Calculated properties

Compound & Case & Theory & Remark & Result \\
\hline
dissociation of adsorbed SiO into adsorbed O and Si on the Si-terminated IrSi(011) surface (lattice parameters b < a < c) & - & harmonic transition-state theory on optB88-vdW//rev-vdW-DF2 & the same calculation in rev-vdW-DF2 missed its lab check on barriers & log10 of the forward rate constant in s⁻¹ (200 °C) -5.5; log10 of the forward rate constant in s⁻¹ (300 °C) -2.3; log10 of the forward rate constant in s⁻¹ (400 °C) 0.0; log10 of the backward rate constant in s⁻¹ (300 °C, per site at unit coverages) 9.6; log10 of the reaction probability per collision from the gas (300 °C) 0.0 \\
*CH$_{3}$CH$_{2}$CH$_{2}$ → *CH$_{3}$CHCH$_{2}$ + *H on NbSi$_{2}$(10$\bar{1}$2) (Si-terminated) & - & harmonic transition-state theory on r2SCAN+rVV10//rev-vdW-DF2 & the same calculation in rev-vdW-DF2 missed its lab check on barriers & log10 of the forward rate constant in s⁻¹ (200 °C) -2.1; log10 of the forward rate constant in s⁻¹ (300 °C) 0.5; log10 of the forward rate constant in s⁻¹ (400 °C) 2.3; log10 of the backward rate constant in s⁻¹ (300 °C, per site at unit coverages) 1.8 \\
loss of one F atom from adsorbed IrF$_{5}$ to the Ir(211) surface, leaving IrF$_{4}$* and F* & - & harmonic transition-state theory on r2SCAN+rVV10//rev-vdW-DF2 & the same calculation in rev-vdW-DF2 missed its lab check on barriers & log10 of the forward rate constant in s⁻¹ (200 °C) 10.6; log10 of the forward rate constant in s⁻¹ (300 °C) 11.0; log10 of the forward rate constant in s⁻¹ (400 °C) 11.3; log10 of the backward rate constant in s⁻¹ (300 °C, per site at unit coverages) 5.3 \\
Rh(CH$_{2}$CHCH)(CO)$_{2}$* → Rh(CO)$_{2}$* + CH$_{2}$CHCH* on Al/Rh-terminated RhAl(110) & - & harmonic transition-state theory on r2SCAN+rVV10//rev-vdW-DF2 & the same calculation in rev-vdW-DF2 missed its lab check on barriers; the saddle has no imaginary mode on a rigid slab & log10 of the forward rate constant in s⁻¹ (200 °C) 8.9; log10 of the forward rate constant in s⁻¹ (300 °C) 9.5; log10 of the forward rate constant in s⁻¹ (400 °C) 10.0; log10 of the backward rate constant in s⁻¹ (300 °C, per site at unit coverages) 10.0 \\
the reaction SiHOC(CH3)(CHC(CH3)(O))* → acac* + SiH* on Ni/Si-terminated NiSi(010) (axes b < a < c) & acac: acetylacetonate & harmonic transition-state theory on RPBE//rev-vdW-DF2 & - & log10 of the forward rate constant in s⁻¹ (200 °C) 12.1; log10 of the forward rate constant in s⁻¹ (300 °C) 12.2; log10 of the forward rate constant in s⁻¹ (400 °C) 12.2; log10 of the backward rate constant in s⁻¹ (300 °C, per site at unit coverages) 6.5 \\
reaction of adsorbed Co(CH$_{2}$CHCH$_{2}$) with adsorbed H to give adsorbed Co and adsorbed CH$_{3}$CHCH$_{2}$ on the Si-terminated (111) surface of CoSi$_{2}$ & - & harmonic transition-state theory on r2SCAN+rVV10//rev-vdW-DF2 & the same calculation in rev-vdW-DF2 missed its lab check on barriers; the saddle is only one stage's, and another may be higher; DFT didn't follow the whole path & log10 of the forward rate constant in s⁻¹ (200 °C, per site at unit coverages) -3.0; log10 of the forward rate constant in s⁻¹ (300 °C, per site at unit coverages) -0.4; log10 of the forward rate constant in s⁻¹ (400 °C, per site at unit coverages) 1.5; log10 of the backward rate constant in s⁻¹ (300 °C, per site at unit coverages) 4.3 \\
reaction CHCHCHCHCHO* + O* → CHCHCCHCHO* + OH* on the Ru(0001) surface & - & harmonic transition-state theory on r2SCAN+rVV10//rev-vdW-DF2 & the same calculation in rev-vdW-DF2 missed its lab check on barriers & log10 of the forward rate constant in s⁻¹ (200 °C, per site at unit coverages) -2.4; log10 of the forward rate constant in s⁻¹ (300 °C, per site at unit coverages) 0.3; log10 of the forward rate constant in s⁻¹ (400 °C, per site at unit coverages) 2.3; log10 of the backward rate constant in s⁻¹ (300 °C, per site at unit coverages) 3.5 \\
reaction Hf(N(CH3)2)4(NH)* → Hf(N(CH3)2)4* + NH* on Hf/N-terminated HfN(100) & - & harmonic transition-state theory on optB88-vdW//rev-vdW-DF2 & the same calculation in rev-vdW-DF2 missed its lab check on barriers; the program warned about an electronic state & log10 of the forward rate constant in s⁻¹ (200 °C) -7.5; log10 of the forward rate constant in s⁻¹ (300 °C) -3.8; log10 of the forward rate constant in s⁻¹ (400 °C) -1.3; log10 of the backward rate constant in s⁻¹ (300 °C, per site at unit coverages) 10.8 \\
the reaction Si2H6* → SiH3SiH2* + H* on Mo(110) precovered with 8.9 Cl per nm² & 1.12 nm² cell & harmonic transition-state theory on RPBE//rev-vdW-DF2 & an adsorbed state may be short-lived; the layer rearranges into a higher form than its reference, and a lower one may exist; the barrier may be far too high, as the top wasn't joined to the reactant; getting through the layer probably has a higher barrier; no saddle, as the path falls straight to the products; the reactant is unbound in this method, so this means little & log10 of the forward rate constant in s⁻¹ (200 °C) -5.2; log10 of the forward rate constant in s⁻¹ (300 °C) -2.6; log10 of the forward rate constant in s⁻¹ (400 °C) -0.7 \\
decomposition of SiH$_{4}$* to SiH$_{3}$* + H* over silicon-terminated tetragonal MoSi$_{2}$(112) with preadsorbed oxygen (12.1 atoms/nm²) & 1.24 nm² cell & harmonic transition-state theory on optB88-vdW//rev-vdW-DF2 & the same calculation in rev-vdW-DF2 missed its lab check on clean surfaces' barriers; the surface itself rearranges; the layer has a lower arrangement that the search missed; the barrier may be too high, as the path starts above the reactants' lowest state; the layer rearranges into a higher form than its reference, and a lower one may exist; may include a further rebuilding of the surface & log10 of the forward rate constant in s⁻¹ (200 °C) -3.6; log10 of the forward rate constant in s⁻¹ (300 °C) -0.8; log10 of the forward rate constant in s⁻¹ (400 °C) 1.1; log10 of the backward rate constant in s⁻¹ (300 °C, per site at unit coverages) 3.1 \\
reaction C$_{2}$H$_{4}$* + O* → CH$_{2}$CH* + OH* on the Rh(211) surface & - & harmonic transition-state theory on rev-vdW-DF2 & this method missed its lab check on barriers & log10 of the forward rate constant in s⁻¹ (200 °C, per site at unit coverages) 1.2; log10 of the forward rate constant in s⁻¹ (300 °C, per site at unit coverages) 3.1; log10 of the forward rate constant in s⁻¹ (400 °C, per site at unit coverages) 4.5; log10 of the backward rate constant in s⁻¹ (300 °C, per site at unit coverages) 2.1 \\
elementary step BBB* + * → B2* + B* on C54-TiSi$_{2}$(111) with Si termination & - & harmonic transition-state theory on RPBE//rev-vdW-DF2 & the surface itself rearranges; only an estimate, as no saddle converged & log10 of the forward rate constant in s⁻¹ (200 °C) 7.0; log10 of the forward rate constant in s⁻¹ (300 °C) 8.0; log10 of the forward rate constant in s⁻¹ (400 °C) 8.8; log10 of the backward rate constant in s⁻¹ (300 °C, per site at unit coverages) 6.0 \\
reaction NO* → N* + O* on Sc/Si-terminated ScSi(010) (axes c < a < b) & - & harmonic transition-state theory on RPBE//rev-vdW-DF2 & - & log10 of the forward rate constant in s⁻¹ (200 °C) 12.9; log10 of the forward rate constant in s⁻¹ (300 °C) 12.9; log10 of the forward rate constant in s⁻¹ (400 °C) 12.9 \\
CH$_{2}$CH* dissociation to CH$_{2}$C* + H* on the NiAl(110) surface exposing both Al and Ni & - & harmonic transition-state theory on r2SCAN+rVV10//rev-vdW-DF2 & the same calculation in rev-vdW-DF2 missed its lab check on barriers & log10 of the forward rate constant in s⁻¹ (200 °C) 8.8; log10 of the forward rate constant in s⁻¹ (300 °C) 9.6; log10 of the forward rate constant in s⁻¹ (400 °C) 10.2; log10 of the backward rate constant in s⁻¹ (300 °C, per site at unit coverages) 7.4 \\
reaction AlH(Cp)* → AlH* + (Cp)* on Al-terminated RuAl(100) & - & harmonic transition-state theory on RPBE//rev-vdW-DF2 & DFT didn't follow the whole path & log10 of the forward rate constant in s⁻¹ (200 °C) 8.3; log10 of the forward rate constant in s⁻¹ (300 °C) 9.0; log10 of the forward rate constant in s⁻¹ (400 °C) 9.6; log10 of the backward rate constant in s⁻¹ (300 °C, per site at unit coverages) 7.4 \\
reaction CH$_{3}$CH* + O* → CH$_{3}$C* + OH* on the Co(0001) surface & - & harmonic transition-state theory on optB88-vdW//rev-vdW-DF2 & the same calculation in rev-vdW-DF2 missed its lab check on barriers & log10 of the forward rate constant in s⁻¹ (200 °C, per site at unit coverages) 2.6; log10 of the forward rate constant in s⁻¹ (300 °C, per site at unit coverages) 4.5; log10 of the forward rate constant in s⁻¹ (400 °C, per site at unit coverages) 5.9; log10 of the backward rate constant in s⁻¹ (300 °C, per site at unit coverages) 1.5 \\
the reaction CH3NH* → CH3* + NH* on Al-terminated θ-CuAl2(001) & - & harmonic transition-state theory on optB88-vdW//rev-vdW-DF2 & the same calculation in rev-vdW-DF2 missed its lab check on barriers & log10 of the forward rate constant in s⁻¹ (200 °C) -3.6; log10 of the forward rate constant in s⁻¹ (300 °C) -0.5; log10 of the forward rate constant in s⁻¹ (400 °C) 1.7; log10 of the backward rate constant in s⁻¹ (300 °C, per site at unit coverages) -11.1 \\
loss of one H atom from adsorbed CH$_{2}$C(CH)OH to the Ni(111) surface, leaving CH$_{2}$C(CH)O* and H* & - & harmonic transition-state theory on RPBE//rev-vdW-DF2 & - & log10 of the forward rate constant in s⁻¹ (200 °C) 3.2; log10 of the forward rate constant in s⁻¹ (300 °C) 5.0; log10 of the forward rate constant in s⁻¹ (400 °C) 6.2; log10 of the backward rate constant in s⁻¹ (300 °C, per site at unit coverages) 7.0 \\
*CCHC → *CCC + *H on Al$_{3}$Ti(110) (Al-terminated) & - & harmonic transition-state theory on optB88-vdW//rev-vdW-DF2 & the same calculation in rev-vdW-DF2 missed its lab check on barriers & log10 of the forward rate constant in s⁻¹ (200 °C) -0.9; log10 of the forward rate constant in s⁻¹ (300 °C) 1.5; log10 of the forward rate constant in s⁻¹ (400 °C) 3.3; log10 of the backward rate constant in s⁻¹ (300 °C, per site at unit coverages) -0.1 \\
the reaction Si(CH3)2* → SiCH3* + CH3* on Cu(111) & - & harmonic transition-state theory on rev-vdW-DF2 & this method missed its lab check on barriers & log10 of the forward rate constant in s⁻¹ (200 °C) 1.4; log10 of the forward rate constant in s⁻¹ (300 °C) 3.3; log10 of the forward rate constant in s⁻¹ (400 °C) 4.7; log10 of the backward rate constant in s⁻¹ (300 °C, per site at unit coverages) 9.1 \\
the reaction IrCp(CO)* → Ir(Cp)* + CO* on Al/Ir-terminated IrAl(110) & - & harmonic transition-state theory on RPBE//rev-vdW-DF2 & - & log10 of the forward rate constant in s⁻¹ (200 °C) 11.7; log10 of the forward rate constant in s⁻¹ (300 °C) 11.9; log10 of the forward rate constant in s⁻¹ (400 °C) 12.0; log10 of the backward rate constant in s⁻¹ (300 °C, per site at unit coverages) 6.6 \\
CCCCC* → CCCC* + C* on the Ni-terminated δ-Ni$_{2}$Si(100) surface (b < a < c) & - & harmonic transition-state theory on optB88-vdW//rev-vdW-DF2 & the same calculation in rev-vdW-DF2 missed its lab check on barriers & log10 of the forward rate constant in s⁻¹ (200 °C) -3.3; log10 of the forward rate constant in s⁻¹ (300 °C) -0.4; log10 of the forward rate constant in s⁻¹ (400 °C) 1.6; log10 of the backward rate constant in s⁻¹ (300 °C, per site at unit coverages) 6.2 \\
loss of one H atom from adsorbed AlH$_{2}$ to the Pt(111) surface, leaving AlH* and H* & - & harmonic transition-state theory on r2SCAN+rVV10//rev-vdW-DF2 & the same calculation in rev-vdW-DF2 missed its lab check on barriers; a bond is so stretched that an adsorbate may be little more than its pieces & log10 of the forward rate constant in s⁻¹ (200 °C) 12.4; log10 of the forward rate constant in s⁻¹ (300 °C) 12.5; log10 of the forward rate constant in s⁻¹ (400 °C) 12.6 \\
reaction SiClI* → SiCl* + I* on Si-terminated ZrSi2(021) (axes c < a < b) & - & harmonic transition-state theory on rev-vdW-DF2 & this method missed its lab check on barriers & log10 of the forward rate constant in s⁻¹ (200 °C) 11.2; log10 of the forward rate constant in s⁻¹ (300 °C) 11.4; log10 of the forward rate constant in s⁻¹ (400 °C) 11.6; log10 of the backward rate constant in s⁻¹ (300 °C, per site at unit coverages) 2.3 \\
AlCl2F* → AlCl2* + F* on Al/Co-terminated CoAl(110) & - & harmonic transition-state theory on r2SCAN+rVV10//rev-vdW-DF2 & the same calculation in rev-vdW-DF2 missed its lab check on barriers; no saddle was found on the path; the slab's lower magnetic state isn't used & log10 of the forward rate constant in s⁻¹ (200 °C) 8.2; log10 of the forward rate constant in s⁻¹ (300 °C) 9.2; log10 of the forward rate constant in s⁻¹ (400 °C) 10.0; log10 of the backward rate constant in s⁻¹ (300 °C, per site at unit coverages) 13.1; log10 of the reaction probability per collision from the gas (300 °C) 0.0 \\
Ti(NH$_{3}$)Br$_{4}$(ad) → Ti(HBr)(NH$_{2}$)Br$_{3}$(ad) on TiN(100) (N/Ti-terminated) & - & harmonic transition-state theory on r2SCAN+rVV10//rev-vdW-DF2 & the same calculation in rev-vdW-DF2 missed its lab check on barriers; further bonds break past the saddle & log10 of the forward rate constant in s⁻¹ (200 °C) -3.5; log10 of the forward rate constant in s⁻¹ (300 °C) -0.8; log10 of the forward rate constant in s⁻¹ (400 °C) 1.1 \\
Al(C$_{2}$H$_{5}$)$_{2}$Br* → Al(C$_{2}$H$_{5}$)Br* + C$_{2}$H$_{5}$* on Al-terminated Al$_{3}$Ta(110) & - & harmonic transition-state theory on r2SCAN+rVV10//rev-vdW-DF2 & the same calculation in rev-vdW-DF2 missed its lab check on barriers; no saddle was found on the path & log10 of the forward rate constant in s⁻¹ (200 °C) 10.5; log10 of the forward rate constant in s⁻¹ (300 °C) 11.2; log10 of the forward rate constant in s⁻¹ (400 °C) 11.7; log10 of the backward rate constant in s⁻¹ (300 °C, per site at unit coverages) 13.1; log10 of the reaction probability per collision from the gas (300 °C) 0.0 \\
the reaction AlCl3I* → AlCl3* + I* on Al-terminated γ-TiAl(110) & - & harmonic transition-state theory on r2SCAN+rVV10//rev-vdW-DF2 & the same calculation in rev-vdW-DF2 missed its lab check on barriers; the slab's lower magnetic state isn't used & log10 of the forward rate constant in s⁻¹ (200 °C) 4.3; log10 of the forward rate constant in s⁻¹ (300 °C) 5.7; log10 of the forward rate constant in s⁻¹ (400 °C) 6.6; log10 of the backward rate constant in s⁻¹ (300 °C, per site at unit coverages) -0.5 \\
surface step cyclo[C(CH$_{2}$CH$_{3}$)(SiCl$_{3}$)CHCHCHCH]* → cyclo[C(CH$_{2}$CH$_{3}$)(SiCl$_{2}$)CHCHCHCH]* + Cl* on the Ru/Si-terminated CsCl-type RuSi(110) surface & - & harmonic transition-state theory on rev-vdW-DF2 & this method missed its lab check on barriers & log10 of the forward rate constant in s⁻¹ (200 °C) 5.7; log10 of the forward rate constant in s⁻¹ (300 °C) 6.7; log10 of the forward rate constant in s⁻¹ (400 °C) 7.4; log10 of the backward rate constant in s⁻¹ (300 °C, per site at unit coverages) -3.1; log10 of the reaction probability per collision from the gas (300 °C) -4.2 \\
H loss from cyclo[CH$_{2}$CH$_{2}$CH$_{2}$CH$_{2}$CH$_{2}$]* to the surface, giving cyclo[CH$_{2}$CH$_{2}$CH$_{2}$CH$_{2}$CH]* + H*, on Co/Si-terminated CoSi(100) & - & harmonic transition-state theory on r2SCAN+rVV10//rev-vdW-DF2 & the same calculation in rev-vdW-DF2 missed its lab check on barriers; the slab's lower magnetic state isn't used & log10 of the forward rate constant in s⁻¹ (200 °C) 5.7; log10 of the forward rate constant in s⁻¹ (300 °C) 6.9; log10 of the forward rate constant in s⁻¹ (400 °C) 7.6; log10 of the backward rate constant in s⁻¹ (300 °C, per site at unit coverages) 7.6; log10 of the reaction probability per collision from the gas (300 °C) -3.2 \\
SiBrCl$_{3}$* dissociation to SiCl$_{3}$* + Br* over Si-terminated TiSi(210) (lattice constants b < c < a) & - & harmonic transition-state theory on rev-vdW-DF2 & this method missed its lab check on barriers & log10 of the forward rate constant in s⁻¹ (200 °C) 9.4; log10 of the forward rate constant in s⁻¹ (300 °C) 10.0; log10 of the forward rate constant in s⁻¹ (400 °C) 10.3; log10 of the backward rate constant in s⁻¹ (300 °C, per site at unit coverages) -5.8; log10 of the reaction probability per collision from the gas (300 °C) -1.2 \\